First-principles data

DFT-r2SCAN gives the (113) surface of TaV3Ru6 [P21/m] a γ_surf of 2.64 J m⁻².
DFT-r2SCAN predicts that a (01-12)-oriented Ru3IrGaGe3 surface [R3] has a γ_surf of 1.81 J m⁻².
r2SCAN+U+rVV10 predicts that a (0 0 1)-oriented CuO surface [P-1] has a γ_surf of 0.63 J m⁻².
DFT-r2SCAN gives the (0001) surface of Sc15HfO24 [R-3] a γ_surf of 1.05 J m⁻².